| crystal | space group | theory | remark | result |
|---|---|---|---|---|
| Sc5Rh6Al | Immm | DFT-r2SCAN | - | width of hyperbolic range 0.00 eV; mean interband ε2 from 800 to 2500 nm 49 |
| ordered Cs0.125Rb0.5K0.375F | R-3m | DFT-r2SCAN | - | electrons per atom (filled shells, F 2p) 5.8; band centre from the valence band top (filled shells, F 2p) -0.59 eV |
| KTlPb2Br6 | R3 | DFT-r2SCAN | - | r2SCAN gap without the coupling 2.96 eV |
| InNbO3 | R-3 | DFT-r2SCAN | - | elastic constant (C11) 128 GPa; elastic constant (C12) 57.6 GPa; elastic constant (C13) 4.9 GPa; elastic constant (C33) 13.6 GPa; elastic constant (C44) 8.1 GPa; elastic constant (C14) 2.6 GPa |
| HoPt2In | P63/mmc | DFT-r2SCAN | metallic, and in good metals electrons carry most of the heat | bulk over shear modulus 3.47; longitudinal sound speed 3.71 km/s; transverse sound speed 1.69 km/s; mean sound speed 1.91 km/s; Debye temperature 209 K; minimum lattice thermal conductivity 0.54 W/(m K) |
| Tb(SO4)(OH) | P21/c | DFT-r2SCAN | - | mean electron mass 3.40 electron masses |
| Li2ZnPdF8 | Cmmm | r2SCAN + SOC | - | r2SCAN gap with the coupling 1.70 eV |
| Mg2In8Al | P4/mmm | DFT-r2SCAN | - | states at the Fermi level 0.40 per eV per atom |